{"formula": "alpha-cristobalite SiO2 (101) surface carrying 4.9 × 10¹⁴ single silanols/cm²", "case": "band of the Si-O stretch of OH bonded to Si (2 modes per cell) at the reacting site after the step O-HfBr3* + NH3 → O-HfBr2(NH2)* + HBr (earlier: HfBr4 binds at O-H and loses Br as HBr), cell area 1.6 nm²", "xc": "PBEsol", "remark": "not checked against measurements; another conformer than in r2SCAN+rVV10; the product may have lower forms", "IR intensity per cell from the dynamic dipole normal to the surface [km/mol]": 32}